DFT results

DFT (r2SCAN) run on CrFeRh14 (P4/mmm, no. 123), neutral Rh vacancy (VRh) (site 5 of 5), calculated in a cell of 32 atoms (remark: doubtful) finished: average nearest-neighbor outward relaxation at the defect site = -0.028 angstrom, maximum displacement of a host atom from its unrelaxed position = 0.058 angstrom
r2SCAN-L run on W3Mo8 (C2/m, no. 12) finished: density of electronic states g(E) within roughly 0.4 eV on either side of the Fermi level = 0.591 states/eV per atom
hybrid DFT (HSE06) run on Ba2MgAg3Zn4 (P-4m2), neutral Zn interstitial, 30-atom cell finished: density of electronic states g(E) within roughly 0.4 eV on either side of the Fermi level = 0.463 states/eV per atom
DFT (r2SCAN) run on CdZn6Se7 (R3m, no. 160), neutral Cd on the Zn site (CdZn) (site 3 of 6), relative to the pure elements, supercell of 42 atoms finished: defect formation energy = 0.2 eV